Computed values

At the r²SCAN+rVV10 level, Na2AuSb [Cmcm] shows a bulk modulus K of 30 GPa. According to HSEsol, KAg2SbS4 [I-42m] has a total magnetic moment per atom of 0.00 μ_B/atom.